Calculated properties

Formula, Case, Theory, Remark, QCC C_Q for Zn-67 [MHz], Asymmetry parameter of the nuclear quadrupole interaction
amorphous InGaZnO4 of low density (5.53 g/cm³), "Zn atom (bonded to 5 O; 3.61 Å from the defect) at an O vacancy holding one H (charge +1; as H on metal; the missing O was bonded to 2 In, 1 Ga and 1 Zn; nearest metals Ga at 1.8 Å, In at 2.2 Å, In at 2.6 Å, Zn at 3.6 Å and Zn at 3.7 Å)", DFT-r2SCAN, such values missed their lab check; a learned potential made the glass; includes a lasting rearrangement of the glass, -18.1, 0.40